When InN7Sc6 in I4/mmm, No. 139 is calculated with N12, the formation energy is -1.4 eV/atom.
When Cd2HgZn3O6 in P3m1 is calculated with DFT-r2SCAN, the formation energy is -1.2 eV/atom.
We ran DFT-HSE06 on InNb3 in Cmcm, No. 63 (remark: doubtful: it includes the strain energy of another functional's geometry) and found that its formation energy is -0.1 eV/atom.
When chromium tetraboride in Pnnm, No. 58 is calculated with revTPSS (remark: doubtful: it includes the strain energy of another functional's geometry), the formation energy is -0.3 eV/atom.
When PbZn3SSe3 in P3m1 is calculated with WC (remark: doubtful: it includes the strain energy of another functional's geometry), the formation energy is -0.6 eV/atom.
When AlIn2LuS2Se4 in P1, No. 1 is calculated with DFT (LDA) (remark: doubtful: it includes the strain energy of another functional's geometry), the formation energy is -0.9 eV/atom.
When AsMgPd5 in P4/mmm, No. 123 is calculated with DFT-r2SCAN, the formation energy is -0.5 eV/atom.
We ran PET-OMat-S (machine-learned potential) on Au4BMg2Sc2 in I4/mmm, No. 139 and found that its formation energy is -0.4 eV/atom.